Computed values

r2SCAN+rVV10 predicts that a 2D slab of 1T-Ta2CS2 (P-3m1) (2-layer-thick film) has a work function of 5.54 eV. PBEsol predicts that hafnium replacing vanadium (Hf_V) in VZrGe (I4/mmm) (site fraction 1/10) has a density of states within about 0.4 eV of the Fermi level of 0.631 states/eV per atom. HSE06 gives Ga11ZnTi4 (P4mm) a density of states within about 0.4 eV of the Fermi level of 0.233 states/eV per atom, a shear modulus (Hill average) of 74.91 GPa, a Young's modulus (Hill average) of 183.6 GPa, an elastic constant C11 of 218.2 GPa, an elastic constant C12 of 68.57 GPa and an elastic constant C13 of 54.70 GPa. rSCAN gives zinc-blende FeN a density of states within about 0.4 eV of the Fermi level of 0.610 states/eV per atom. LDA gives the (10-10) surface of Hf3Ir2RhAl3 (P-62m) (12.4 Å film) a work function of 4.02 eV. HLE16 predicts that a (100)-oriented surface of Ga4InSb5 (Imm2) (t_film = 4.4 Å) has an ionization energy of 6.08 eV. PBEsol gives Zn6HfY (P-6m2) a density of states within about 0.4 eV of the Fermi level of 0.419 states/eV per atom. SCAN+rVV10 predicts that tungsten replacing tantalum (W_Ta) (site 2 of 2) in VTi2Ta3C6 (P-1) (site fraction 1/6) (remark: doubtful: it includes the strain energy of another functional's geometry) has a substitution energy of 1.62 eV. r2SCAN gives Sc2Se2Te (Immm) a computed band gap of 1.01 eV. r2SCAN gives Ni3Co2RuTa2 (Amm2) a bulk modulus of 241 GPa. LDA gives a neutral vacancy on the selenium sublattice (VSe) in Ge4SeTe3 (Cm) (pure-element reservoirs, 32-atom supercell) (remark: doubtful: it includes the strain energy of another functional's geometry) a defect formation energy of 2.45 eV. HSE06 gives a (110)-oriented surface of AlCu2Ta (P4/mmm) (t_film = 8.1 Å) a work function of 4.35 eV. r2SCAN predicts that AlMo (Fd-3m) has a density of states within about 0.2 eV of the Fermi level of 0.246 states/eV per atom. HSE06 predicts that HfIn2SiO7 (Cm) (remark: doubtful: it includes the strain energy of another functional's geometry) has an energy of mixing from In2Hf2O7 and In2Si2O7 in the C2/m structure of 2.830 meV/atom. PBEsol predicts that the (110) surface of RhBi4 (P4/nbm) (13.3 Å film) has a computed band gap of 0.00 eV. Experimentally, bulk RhBi4 (hexagonal) has a band gap of 0 eV (a metal, no gap). HSE06 predicts that Ag2Ga (P-62m) has a computed band gap of 0.00 eV.